At the r2SCAN level, La2Pt3ZnGa4 in P-4m2 shows a shortest Pt–Ga bond length of 2.50 angstrom, a shortest Zn–Ga bond length of 2.56 angstrom and a shortest La–Pt bond length of 3.30 angstrom.